DFT results

compound, symmetry, case, theory, remark, result
infinite-layer NiLaO₂, -, "(001) surface plane, half a layer of NiO₂ termination above La", r2SCAN, -, outward displacement of the outermost Ni atoms relative to the slab centre -0.20 Å; outward displacement of the outermost O atoms relative to the slab centre -0.41 Å
Sc₅As₄Te, "Immm, #71", "(010) surface plane, Sc₅As₄Te termination above Sc₅As₄Te", r2SCAN, -, outward displacement of the outermost As atoms relative to the slab centre 0.03 Å; outward displacement of the outermost Te atoms relative to the slab centre 0.43 Å
Sc₂S₃, "Fddd, #70", "point defect P_S, site multiplicity 32, Wyckoff letter h, frac. coords 0.12 0.37 0.21", DD-RSH-CAM, -, (3+/+) level relative to the valence band maximum 0.95 eV; (3+/+) level's depth below the conduction band minimum 1.43 eV; (+/0) level relative to the valence band maximum 1.06 eV; donor ionization energy (+/0) 1.31 eV; acceptor ionization energy (0/-) 1.07 eV; (0/-) level's depth below the conduction band minimum 1.31 eV
CuHPO₄, "R-3, #148", "(02-21) surface plane, O (out of CuO) termination above H, 3 O, P, Cu (out of CuO), O, O, HPO, CuO, Cu, HPO, O, 2 O, 2 O, O, HPO, Cu, CuO, HPO, O, O and CuO", r2SCAN, -, outward displacement of the outermost O atoms relative to the slab centre -1.14 Å
ErKTe₂, "R-3m, #166", "(10-11) surface plane, half a layer of K termination above Te, from the bulk band edges", r2SCAN+rVV10, 4f levels left out, ionization energy 4.39 eV
AlGa₃Sb₄, "P-43m, #215", "Al and Ga on each other's sites, charge: 0", r2SCAN+rVV10, -, energy required to interchange two atoms on nearby lattice sites -0.01 eV
Bi₃AcS₆, "P2₁/m, #11", "point defect S_Bi, crystallographic site 2e, x/a = 0.34, y/b = 0.25, z/c = 0.9", r2SCAN+rVV10 with HSE06 band edges, further charges may be stable, FWHM at 300 K of the luminescence from hole capture by a centre of charge -1 0.35 eV
MgB₄, "Pnma, #62", "point defect Al_B, 4c site (0.05, 0.25, 0.65), most favorable growth conditions for this defect", r2SCAN with HSE06 band edges, -, formation energy with the Fermi level at midgap 2.76 eV